Simulation summary

[DFT-r2SCAN] tetragonal Ac₃Nb₂N₅S₂ (I4/mmm, No. 139): Ac 6d PDOS per atom integrated over occupied states = 1.3, occupied Ac 6d band centre relative to the VBM = -3.07 eV, Ac 5f PDOS per atom integrated over occupied states = 0.4, occupied Ac 5f band centre relative to the VBM = -2.44 eV, Nb 4d PDOS per atom integrated over occupied states = 2.8, occupied Nb 4d band centre relative to the VBM = -3.89 eV